DFT results

Ba4Fe2Mn2Ni2O21Sm4Zn2 [P-4m2] by DFT-r2SCAN (remark: 4f moments left out) → net magnetic moment 0.0 μB/atom
K3DyF6 [P-62m] by DFT-r2SCAN (remark: 4f moments left out) → net magnetic moment 0.0 μB/atom
Mg2MnN4W [Pmn2_1] by DFT-r2SCAN → net magnetic moment 0.0 μB/atom
CuHfPt [Pnma] by DFT-r2SCAN → net magnetic moment 0.0 μB/atom